Simulation summary

MgAg2SiTe4 in I-4 was studied in MACE-MPA-0 (machine-learned potential), where its volume equals 32.3 Å3/atom. Within DFT-PBE, Al3P2As in Pmm2 (+3.6% shear strain between [001] and [100]) is found to have a CBM effective mass of 0.31 m_e. Be3ZnO4 in Amm2 was studied in HSE06@PBE, where its computed minimum direct band gap equals 5.463 eV. Within rSCAN, CdPb₃Se₄ in #12 (ε_biax = +3% in the (100) plane) is found to have a strain energy of 11.01 meV per atom and an average in-plane stress (tensile positive) of 2.084 GPa. Within DFT-PBEsol, Ti3Co3Si2Ge in P-6 is found to have a density of states within about 0.2 eV of the Fermi energy of 0.780 states/eV per atom and a largest on-site spin moment of 0.000 Bohr magnetons. face-centered cubic Au was studied in DFT-PBE, where its mass density equals 17.98 g/cc, its average nearest-neighbor distance equals 2.952 Å, its a-axis length equals 4.175 Å and its mean Au-site bond distance (CN = 12) equals 2.952 Å. In experiments on it, the density is 19.3 g/cm³ (pure) and a = 4.07 Å (face-centered cubic, 293 K, printed as angstrom, possibly old kX scale). Co₃Fe₃Mn₂ in #25 was studied in DFT-r2SCAN, where its net magnetization equals 2.35 Bohr magnetons per atom. Within DFT (LDA), PbGeCTe in R3m (on the lattice of PbGeCSe) is found to have a density of states within about 0.2 eV of the Fermi energy of 0.230 states/eV per atom and an avg. Fermi velocity v_F of 12.69 10⁵ m/s. Within GFN1-xTB (tight binding), ordered InP₀.₂₅As₀.₇₅ in #160 is found to have a bulk modulus B of 56 GPa. In3Ga2AlN6 in Cm was studied in DFT-PBE, where its directional harmonic mean hole mass ⟨1/m_h*⟩⁻¹ equals 0.287 m_e. Within PW91, HfZrTiO6 in P3m1 is found to have an enthalpy of formation of -3.29 eV/atom. Within DFT-PBE, TaNbN2 in Pmm2 is found to have a density of states within about 0.2 eV of the Fermi energy of 0.059 states/eV per atom. Be₂LiSiGe in #129 (ε_biax = -1% in the (001) plane) was studied in DFT-PBE, where its strain energy equals 1.319 meV per atom and its average in-plane stress (tensile positive) equals -1.687 GPa. LiPtSi in #216 was studied in rVV10, where its density of states within about 0.2 eV of the Fermi energy equals 0.444 states/eV per atom and its avg. Fermi velocity v_F equals 8.221 10⁵ m/s. rock-salt VO in #225 was studied in AM05, where its density of states within about 0.4 eV of the Fermi energy equals 0.743 states/eV per atom and its largest on-site spin moment equals 1.646 Bohr magnetons. Within DFT-PBE, CoCuMn₂Ge₂ in #187 (under uniaxial strain of +0.8% in the [1-100] direction) is found to have a net magnetization of 1.01 Bohr magnetons per atom. A sheet of LiAlCl4 was studied in DFT-HSE06, where its computed minimum direct band gap equals 6.069 eV. GaFe₂O₄ in #74 (ε_biax = -2.4% in the (001) plane) was studied in DFT-PBE, where its a-axis length equals 5.693 Å, its unit cell dimension b equals 5.885 Å, its lattice parameter c equals 8.767 Å, its mass density equals 5.550 g/cc, its average nearest-neighbor distance equals 1.951 Å and its minimum first-shell distance around O equals 1.895 Å. MgZnHf2O6 in R3 (-2.4% biaxial strain in the (0001) plane, other dimensions held) was studied in GLLB-SC (remark: doubtful), where its directional harmonic mean hole mass ⟨1/m_h*⟩⁻¹ equals 2.553 m_e. BaNiF4 in Cmc21 was studied in vdW-DF, where its largest on-site spin moment equals 1.706 Bohr magnetons. As measured, it has an ordered moment of 1.96 μB (orthorhombic, for Ni, 4.2 K). Within WC, epsilon-V₄Ag₂O₁₁ in #12 (remark: doubtful: it includes the strain energy of another functional's geometry) is found to have an enthalpy of formation of -1.94 eV/atom. RbH₈GaN₄ in #85 was studied in DFT-PBEsol, where its enthalpy of formation equals -0.45 eV/atom. Within DFT-PBE, SnIn₅ in #12 ((010) biaxial strain, ε_∥ = +1.5%, ε_⊥ = 0) is found to have a density of states within about 0.2 eV of the Fermi energy of 0.508 states/eV per atom, a strain energy of 2.938 meV per atom and an average in-plane stress (tensile positive) of 0.995 GPa. TaW in Cmmm (-3.6% biaxial strain in the (100) plane, other dimensions held) was studied in DFT-PBEsol, where its average nearest-neighbor distance equals 2.700 Å, its minimum first-shell distance around Ta equals 2.700 Å and its largest Ta–ligand distance in the first coordination shell equals 2.725 Å.